Calculated properties

| Compound | Case | Theory | Remark | CBM depth below vacuum [eV] |
|---|---|---|---|---|
| In2AlGaSe2Te2 | sheet | SCAN | doubtful | 4.47 |